At the r²SCAN level, half-Heusler ZrNiGe shows a rigidity modulus of 88 GPa and a tensile modulus of 221 GPa. At the r²SCAN level, Sr2NiRh3O8 (space group R-3m) shows a rigidity modulus of 55 GPa and a tensile modulus of 144 GPa. According to r2SCAN+rVV10, Ga2OF4 (space group P-1) has a rigidity modulus of 57 GPa and a tensile modulus of 145 GPa. At the r²SCAN level, TiIrSn (space group F-43m) shows a rigidity modulus of 42 GPa and a tensile modulus of 116 GPa. At the r²SCAN level, Hf4CN3 (space group P4/mmm) shows a rigidity modulus of 183 GPa and a tensile modulus of 449 GPa. At the r²SCAN level, CdAl2O4 (space group R-3) shows a rigidity modulus of 36 GPa and a tensile modulus of 98 GPa. According to r²SCAN, Sc3InO6 (space group R3) has a rigidity modulus of 82 GPa and a tensile modulus of 214 GPa. According to r2SCAN+rVV10, ScHO (space group P6_3mc) has a rigidity modulus of 80 GPa and a tensile modulus of 205 GPa. According to r2SCAN+rVV10, Pb2Se5 (space group C2) has a rigidity modulus of 15 GPa and a tensile modulus of 36 GPa. According to r2SCAN+rVV10, Mg2SnS2Cl4 (space group P-3m1) has a rigidity modulus of 17 GPa and a tensile modulus of 41 GPa. At the r²SCAN level, Sr21La6O26 (space group I4/mmm) shows a rigidity modulus of 57 GPa and a tensile modulus of 142 GPa. At the r2SCAN+rVV10 level, FeSeS (space group P2_13) shows a rigidity modulus of 127 GPa and a tensile modulus of 295 GPa. At the r²SCAN level, NaMnSe2 (space group R-3m) shows a rigidity modulus of 24 GPa and a tensile modulus of 61 GPa. According to r2SCAN+U, CaCo5O10 (space group P-1) has a rigidity modulus of 53 GPa and a tensile modulus of 134 GPa. At the r²SCAN level, Mg2Ti5N7 (space group C2/m) shows a rigidity modulus of 199 GPa and a tensile modulus of 473 GPa. At the r²SCAN level, NaInSn3Ge2 (space group C2) shows a rigidity modulus of 24 GPa and a tensile modulus of 60 GPa. At the r²SCAN level, YCu2Si2 (space group I4/mmm) shows a rigidity modulus of 80 GPa and a tensile modulus of 198 GPa. At the r²SCAN level, AgPbO2 (space group R-3m) shows a rigidity modulus of 17 GPa and a tensile modulus of 48 GPa. According to GGA-PBEsol, LaNiAl2 (space group Cmmm) has a rigidity modulus of 42 GPa and a tensile modulus of 108 GPa. According to r²SCAN, Co8Ir (space group I4/mmm) has a rigidity modulus of 104 GPa and a tensile modulus of 269 GPa. At the r²SCAN level, Nb3Si (space group I-4) shows a rigidity modulus of 68 GPa and a tensile modulus of 181 GPa. At the r²SCAN level, SnSb4As3 (space group R3m) shows a rigidity modulus of 19 GPa and a tensile modulus of 47 GPa. According to r²SCAN, SnGeSi4 (space group P2/m) has a rigidity modulus of 51 GPa and a tensile modulus of 125 GPa. At the r2SCAN+U level, Pb5Ti5O14 (space group P1) shows a rigidity modulus of 33 GPa and a tensile modulus of 83 GPa.